Calculated properties

| crystal | space group | system | theory | remark | result |
|---|---|---|---|---|---|
| the product complex of the gas-phase abstraction Hf(CH3O)4 + O → Hf(CH3O)3(HCHO) + OH | - | triplet | ωB97X-D3(BJ) | - | entropy at 298 K and 1 bar relative to the separated reactants -94.2 J/(mol K); Hf-O distance (additional bond between the two reactants) 1.96 Å; Hf-O Mayer bond order (additional bond between the two reactants) 1.01; total Hirshfeld charge on the first reactant's atoms 0.41 e; net spin population on the first reactant's atoms 2.00 |
| cubic InP | F-43m, no. 216 | C–P complex (CP–PIn), charge -1, C3v symmetry, local vibrational mode: the highest of 6, mainly a stretch of P-C | DFT-r2SCAN | - | isotope shift of the harmonic wavenumber (¹³C in place of ¹²C at the defect's C) -23.6 cm-1 |
| reaction Rh(MeCp)(chd)* → Rh(cyclo[CH2CHCHCHCHCH])(MeCp)* + H* on Rh(211) precovered with 7.9 NH per nm² | - | 1.78 nm² cell, chd: 1,3-cyclohexadiene | harmonic transition-state theory on optB88-vdW//rev-vdW-DF2 | the same calculation in rev-vdW-DF2 missed its lab check on clean surfaces' barriers; the barrier may be too low, as DFT didn't follow the whole path; may be too fast, as any rise to the separated fragments isn't counted | log10 of the forward rate constant in s⁻¹ (200 °C) -9.5; log10 of the forward rate constant in s⁻¹ (300 °C) -6.1; log10 of the forward rate constant in s⁻¹ (400 °C) -3.7; log10 of the reaction probability per collision from the gas (300 °C, if the layer doesn't block it) -13.5 |
| ZnEt2 adsorbed on bare rutile GeO2(110) | - | molecularly adsorbed at 0.93 per nm² | rev-vdW-DF2//r2SCAN+rVV10 | not checked against measurements; depends on the slab's thickness; at best metastable, as a reacted form is lower in r2SCAN+rVV10 | adsorption energy (negative if bound) -0.94 eV |
| amorphous InGaZnO4 of low density (5.53 g/cm³) | - | Ga atom (neighbours O at 1.87, 1.92, 1.96 and 2.01 Å; nearest metal Zn at 2.76 Å; 2.02 Å from the defect) with the most spin in its sphere at an O vacancy with one H 2.6 Å away (charge 0; as H on metal; the missing O was bonded to 1 Ga and 3 Zn; the metals nearest to the vacant site are Ga at 2.0 Å, Zn at 2.3 Å, Zn at 2.6 Å, Zn at 2.8 Å and Zn at 3.3 Å) | HSE06 on r2SCAN geometries | not checked against measurements; a learned potential made the glass; the structure isn't a minimum in HSE06; it may ionize in a larger cell; this method's Ga and In couplings were 30 to 70% too small in two measured radicals; the isotropic part lacks core polarization; this form is never the stable one in HSE06 | isotropic ⁶⁹Ga hyperfine coupling 1492 MHz; principal ⁶⁹Ga hyperfine value (smallest in size) 1450 MHz; principal ⁶⁹Ga hyperfine value (middle in size) 1452 MHz; principal ⁶⁹Ga hyperfine value (largest in size) 1574 MHz |
| HBr adsorbed on Mo/Si-terminated tetragonal MoSi2(110) | - | - | detailed balance with unit sticking on optB88-vdW//rev-vdW-DF2 | the same calculation in rev-vdW-DF2 missed its lab check on binding energies | log10 of the desorption rate constant in s⁻¹ (200 °C) 8.6; log10 of the desorption rate constant in s⁻¹ (300 °C) 9.6; log10 of the desorption rate constant in s⁻¹ (400 °C) 10.2 |
| amorphous WO3 | - | reaction W-O + HBr → W-Br + H-O of one molecule with one W-O bond, at one 1.69 Å bond picked as typical, with the attacked W bonded to 5 O, and the leaving O to 1 W | r2SCAN+rVV10 | barely checked against measurements; a learned potential made the glass; its cells are open ones, with large voids; probably about 0.2 eV too low, to judge by coupled cluster on molecules; the search is unsure in glasses with a metal; the attacked bond doesn't fully break | transition-state energy (relative to the free gas and the empty glass) 0.56 eV; activation barrier (from the molecule's lowest state beside the bond) 1.03 eV |
| amorphous In-Zn oxide (In:Zn = 1:3) | - | Zn atom (bonded to 4 O; 2.75 Å from the defect) at interstitial H (charge -1; as a hydroxyl; nearest metals Zn at 2.3 Å, Zn at 2.4 Å, Zn at 2.4 Å, In at 2.7 Å and Zn at 2.8 Å) | LAK on r2SCAN geometries | such values missed their lab check; a learned potential made the glass; it may ionize in a larger cell; metals trap two of the electrons, and in HSE06 such forms are almost never as stable as charge +1; includes a lasting rearrangement of the glass | quadrupole coupling C_Q of ⁶⁷Zn -7.3 MHz |
| hydroxylated wurtzite ZnO(10-10), with 3.0 terminal OH, 3.0 bridging OH and 3.0 H2O per nm² of surface | - | Mg atom (in C5H5Mg; bonded to 5 C, and to 3 O of the surface) of the adsorbed product of the step O-H* + MgCp2 → O-Mg(C5H5)* + CpH, adsorbed at an areal density of 0.75/nm² | r2SCAN on r2SCAN+rVV10 geometries | the product may have lower forms | Bader charge of Mg (ground state) 1.68 e; Bader charge of Mg (with the core hole, counting its charge) 2.24 e; adsorbate's gain of Bader electrons with the core hole (which overstates the charge transfer) 0.24 |
| RuSi | Pm-3m, no. 221 | uniaxial tension along [100] superimposed on a constant hydrostatic pressure of 4 GPa, other stress components relaxed, stress and strain relative to the hydrostatic state | DFT-r2SCAN | past the first instability in r2SCAN | distance between the Ru-Ru neighbours that the load stretches most (at 8.8% tensile strain) 3.153 Å; distance between the Ru-Ru neighbours that the load stretches most (at 10% tensile strain) 3.190 Å; distance between the Ru-Ru neighbours that the load stretches most (at 10.9% tensile strain) 3.215 Å; distance between the Ru-Ru neighbours that the load stretches most (at 12.5% tensile strain) 3.262 Å; distance between the Ru-Ru neighbours that the load stretches most (at 15% tensile strain) 3.335 Å |
| gas-phase reaction AlH(CH3)2 + CH3CH(CH3)OH → AlH(CH3CH(CH3)O)(CH3) + CH4 | - | - | ωB97M-V//ωB97X-D3(BJ) | this method missed its lab check on activation energies | activation enthalpy at 298 K (from separated reactants, singlet path) -24.4 kJ/mol |
| Ru | P63/mmc, no. 194 | ordered substitutional alloy with Te occupying 1/16 of the Ru sites, neutral Ru15Te supercell, space group P-6m2, uniaxial tension along [0001], all other stress components relaxed | DFT-PBEsol | not checked against measurements; earlier instabilities weren't tested; the pure host has one before its peak | ideal tensile strength (first peak of the true stress) 35.8 GPa; engineering tensile strain at the peak stress 12.5 %; change in the ideal tensile strength from the pure host's -24.9 % |
| amorphous In-Zn-O with In:Zn = 2:1 | - | In atom (bonded to 5 O and 1 H; to 6 O without the defect; 2.26 Å from the defect) at an O vacancy holding one H (charge -1; as H on metal; the missing O was bonded to 3 In and 1 Zn; nearest metals In at 1.8 Å, In at 2.3 Å, Zn at 2.7 Å, In at 3.7 Å and In at 3.8 Å) | LAK on r2SCAN geometries | such values missed their lab check, which had only other elements; a learned potential made the glass; it may ionize in a larger cell; metals trap two of the electrons, and in HSE06 such forms are almost never as stable as charge +1 | quadrupole coupling C_Q of ¹¹⁵In 237 MHz |
| the reaction CH2CHC* → CHCHC* + H* on Ir(100) | - | - | harmonic transition-state theory on r2SCAN+rVV10//rev-vdW-DF2 | the same calculation in rev-vdW-DF2 missed its lab check on barriers | log10 of the forward rate constant in s⁻¹ (200 °C) 8.4; log10 of the forward rate constant in s⁻¹ (300 °C) 9.2; log10 of the forward rate constant in s⁻¹ (400 °C) 9.8; log10 of the backward rate constant in s⁻¹ (300 °C, per site at unit coverages) 6.0 |
| NH2/NH-terminated a-Si3N4 (4.3 NH2 nm⁻², 4.3 NH nm⁻²) | - | etch step (*N)3Si(NH2) + HF(g) → (*N)3SiF + NH3(g) (HF replacing NH2, with a neighbouring group of the surface as the proton's relay), reacting Si initially has N nearest neighbors at 1.72, 1.75, 1.77 and 1.77 Å and loses its bond to the one at 1.72 Å, 1.16 nm² cell | HSE06-D3(BJ)//r2SCAN+rVV10 | r2SCAN+rVV10 missed its lab check on barriers; its edge-sharing tetrahedra may be unusually reactive; one patch of a glass that a learned potential made; one site of one small amorphous model; the surface is metastable, as it has a lower form | activation barrier (from the adsorbed state) 1.38 eV; transition-state energy (relative to the separated reactants) 0.44 eV; reverse barrier (from the adsorbed products) 1.62 eV; overall barrier (largest rise from any state to a later one, desorption included) 1.38 eV |
| bare RuAl(110) surface | - | ordered monolayer of the alcohol C12H26O (R-OH → RO* + ½ H2, R = dodecyl) | optB88-vdW on rev-vdW-DF2 geometries | not checked against measurements; r2SCAN+rVV10's magnetism here may be an artefact; a small difference, which magnifies errors | reaction energy per added molecule (on going from 3.19 to 3.99 per nm², negative if favourable) -2.9 eV; reaction energy per added molecule (on going from 3.99 to 5.32 per nm², negative if favourable) -2.0 eV |